Computed values

Calculations on initially unpassivated tungsten (110) surface with chlorine adsorbed to an areal density of 7.1 atoms/nm² (simulation cell with a 0.85 nm² cross-section parallel to the surface) with r²SCAN+rVV10 (remark: from a provisional projection) yield an arithmetic mean of the Cl-W ICOHP over added Cl atoms bonded to 3 W of -2.08 eV and a mean ICOBI per Cl–W bond, added Cl with 3 W neighbours of 0.29.